BLYP+D3(BJ) predicts that Al2SeS (P2/m) has a formation energy per atom of -0.99 eV/atom.

r2SCAN+rVV10 gives SrPdZnGa (R3m) (remark: doubtful: it includes the strain energy of another functional's geometry) a formation energy per atom of -0.54 eV/atom.

DFT (PBEsol) predicts that rhombohedral Cs4BeAs2 (#166) has a formation energy per atom of -0.41 eV/atom.

optB88-vdW predicts that Hf3SeS5 (R3) has a formation energy per atom of -1.80 eV/atom.

DFT (r2SCAN) gives orthorhombic HgSnAsSb (#24) a formation energy per atom of 0.00 eV/atom.

hybrid DFT (HSE06) gives tetragonal Sn8PbSi (#82) a formation energy per atom of 0.08 eV/atom.

r2SCAN+D3(BJ)-ATM predicts that Bi4O7 (P-1) has a formation energy per atom of -1.23 eV/atom.

DFT (r2SCAN) gives monoclinic NiCoSi2 (#4) a formation energy per atom of -0.46 eV/atom.

DFT (r2SCAN) gives SrAl2B2O7 (R32) a formation energy per atom of -3.07 eV/atom.

r2SCAN+SOC predicts that tetragonal K2RbPS4 (#121) has a formation energy per atom of -1.13 eV/atom.

optB88-vdW predicts that rhombohedral Cd2Sn2S3Se (#160) has a formation energy per atom of -0.61 eV/atom.

PET-OMat-S+D3(BJ) (machine-learned potential) gives orthorhombic RbMg3ZnPAs2 (#25) a formation energy per atom of -0.56 eV/atom.

hybrid DFT (HSE06) gives hexagonal Ba2CuZnAl2 (#187) (remark: doubtful: it includes the strain energy of another functional's geometry) a formation energy per atom of -0.10 eV/atom.

PBEsol+D3(BJ) predicts that orthorhombic SnAs3 (#25) has a formation energy per atom of -0.03 eV/atom.

DFT (r2SCAN) gives CaHOF (Pmn21) a formation energy per atom of -2.84 eV/atom.

DFT (PBEsol) predicts that MgCd3B8 (P6/mmm) has a formation energy per atom of 0.35 eV/atom.

MS2 predicts that orthorhombic TaNbW2 (#44) has a formation energy per atom of -0.06 eV/atom.

hybrid DFT (HSE06) gives orthorhombic La2AuGe (#38) a formation energy per atom of -0.89 eV/atom.

hybrid DFT (HSE06) predicts that monoclinic TiNbCN (#11) has a formation energy per atom of -1.20 eV/atom.

MACE-MPA-0 (machine-learned potential) gives rhombohedral CdSn4S5 (#166) a formation energy per atom of -0.42 eV/atom.

DFT (PBEsol) gives tetragonal Fr2PI5 (#107) a formation energy per atom of -0.98 eV/atom.

r2SCAN+D3(BJ) gives rhombohedral Ca2Rh3Sb (#166) a formation energy per atom of -0.71 eV/atom.

SCAN predicts that rhombohedral GaAl6Sb4As3 (#160) (remark: doubtful: it includes the strain energy of another functional's geometry) has a formation energy per atom of -0.33 eV/atom.

DFT (PBEsol) gives triclinic KNaI2Cl4 (#2) a formation energy per atom of -1.14 eV/atom.